Computed values

Task: estimate the GGA-PBEsol result for VNbCaO₆ [Cm, No. 8] (remark: doubtful: the cell and its end members may not have kept one structure).
Answer: alloy formation enthalpy from the C2/m parent compounds CaV₂O₆ and CaNb₂O₆ 15.54 meV per atom